Calculated properties

DFT-r2SCAN run on (1 1 1)-oriented Ba₂LaAgF₈ surface (space group I4/mmm, #139) finished: surface energy = 0.45 J/m2
DFT-r2SCAN run on (101̄0)-oriented YGa₃ surface (space group P6₃/mmc, #194) finished: surface energy = 0.99 J/m2
DFT-r2SCAN run on (1 1 0)-oriented yttrium platinum antimonide surface (space group F4̄3m, #216) finished: surface energy = 1.24 J/m2
DFT-r2SCAN run on (101̄4)-oriented Ti₇Ni₆ surface (space group R3̄m, #166) finished: surface energy = 2.25 J/m2
r2SCAN+U run on (1 1 0)-oriented KCuO surface (space group I4/mmm, #139) finished: surface energy = 0.29 J/m2
DFT-r2SCAN run on BaTb2Te4 (space group Pnma), (101) surface finished: surface energy = 0.57 J/m2
DFT-r2SCAN run on Pd2InGa (space group P63/mmc), (20-21) surface finished: surface energy = 1.27 J/m2
r2SCAN+rVV10 run on (0 0 1)-oriented Sc₃Ag₄Zn₂ surface (space group Cccm, #66) finished: surface energy = 1.41 J/m2
DFT-r2SCAN run on Zr3ON (space group R-3), (10-14) surface finished: surface energy = 1.97 J/m2
r2SCAN+rVV10 run on (1 0 0)-oriented Ca₃Ga₂O₆ surface (space group I4/mmm, #139) finished: surface energy = 1.15 J/m2
DFT-r2SCAN run on (101̄1)-oriented Th₃AsN₃ surface (space group R3̄, #148) finished: surface energy = 0.98 J/m2
DFT-r2SCAN run on BiMgO3 (space group R3), (2-1-13) surface (remark: may be polar) finished: surface energy = 0.66 J/m2
DFT-r2SCAN run on (1 1 2)-oriented lanthanum beryllate surface (space group C2/c, #15) (remark: may be polar) finished: surface energy = 1.23 J/m2
r2SCAN+U run on NaCrP2O7 (space group C2), (22-1) surface (remark: may be polar) finished: surface energy = 1.13 J/m2
r2SCAN+rVV10 run on Sr2Sb (space group I4/mmm), (101) surface finished: surface energy = 0.61 J/m2
r2SCAN+rVV10 run on (011̄2)-oriented Zn₃Al₂S₆ surface (space group R3, #146) finished: surface energy = 0.87 J/m2